Calculated properties

ZnGeO3 ilmenite was studied in r2SCAN, where its lattice thermal conductivity in its best direction at 300 K by the Boltzmann equation in r2SCAN equals 10.66 W/(m K). La2TiO5 [Pnma] was studied in r2SCAN, where its lattice thermal conductivity in its best direction at 300 K by the Boltzmann equation in r2SCAN equals 4.37 W/(m K). 3R-CuInO2 was studied in r2SCAN, where its lattice thermal conductivity in its best direction at 300 K by the Boltzmann equation in r2SCAN equals 37.31 W/(m K). Within r2SCAN, ZrSnO4 [P2/c] (temperature: 300) is found to have a lattice thermal conductivity in its best direction at 300 K by the Boltzmann equation in r2SCAN of 14.05 W/(m K), a mean lattice thermal conductivity with one isotope of each element at 300 K by the Boltzmann equation in r2SCAN of 12.68 W/(m K), a share of the heat-carrying phonons' scattering that is by four-phonon collisions at 300 K by the Boltzmann equation in r2SCAN of 2.6 %, a free path beyond which half of the heat is carried at 300 K by the Boltzmann equation in r2SCAN of 48.5 nm, a lattice thermal conductivity along a at 300 K by the Boltzmann equation in r2SCAN of 13.84 W/(m K) and a lattice thermal conductivity along b at 300 K by the Boltzmann equation in r2SCAN of 10.37 W/(m K). Lu2GeO5 [C2/c] was studied in r2SCAN, where its lattice thermal conductivity in its best direction at 300 K by the Boltzmann equation in r2SCAN equals 2.82 W/(m K). Zn2SiO5 [Imm2] was studied in r2SCAN, where its lattice thermal conductivity in its best direction at 300 K by the Boltzmann equation in r2SCAN equals 7.49 W/(m K). RbTlTiO3 [Pnma] (temperature: 300) was studied in r2SCAN+rVV10, where its lattice thermal conductivity in its best direction at 300 K by the Boltzmann equation in r2SCAN equals 1.63 W/(m K), its mean lattice thermal conductivity with one isotope of each element at 300 K by the Boltzmann equation in r2SCAN equals 1.01 W/(m K), its share of the heat-carrying phonons' scattering that is by four-phonon collisions at 300 K by the Boltzmann equation in r2SCAN equals 25.0 %, its free path beyond which half of the heat is carried at 300 K by the Boltzmann equation in r2SCAN equals 1.9 nm, its lattice thermal conductivity along a at 300 K by the Boltzmann equation in r2SCAN equals 0.67 W/(m K) and its lattice thermal conductivity along b at 300 K by the Boltzmann equation in r2SCAN equals 1.63 W/(m K). SiSe2 [P21/c] was studied in r2SCAN+rVV10, where its lattice thermal conductivity in its best direction at 300 K by the Boltzmann equation in r2SCAN equals 1.73 W/(m K). Within r2SCAN, larnite (Ca2SiO4) (temperature: 300) is found to have a lattice thermal conductivity in its best direction at 300 K by the Boltzmann equation in r2SCAN of 3.38 W/(m K), a mean lattice thermal conductivity with one isotope of each element at 300 K by the Boltzmann equation in r2SCAN of 2.90 W/(m K), a share of the heat-carrying phonons' scattering that is by four-phonon collisions at 300 K by the Boltzmann equation in r2SCAN of 12.1 %, a free path beyond which half of the heat is carried at 300 K by the Boltzmann equation in r2SCAN of 12.4 nm, a lattice thermal conductivity along a at 300 K by the Boltzmann equation in r2SCAN of 2.64 W/(m K) and a lattice thermal conductivity along b at 300 K by the Boltzmann equation in r2SCAN of 3.38 W/(m K). Cu2GaAlTe4 [I-4] was studied in r2SCAN+rVV10, where its lattice thermal conductivity in its best direction at 300 K by the Boltzmann equation in r2SCAN equals 12.23 W/(m K). Within r2SCAN+rVV10, ZnTe [F-43m] is found to have a lattice thermal conductivity in its best direction at 300 K by the Boltzmann equation in r2SCAN of 20.38 W/(m K). Within r2SCAN, CaFe2O4-type CaCo2O4 is found to have a lattice thermal conductivity in its best direction at 300 K by the Boltzmann equation in r2SCAN of 49.36 W/(m K).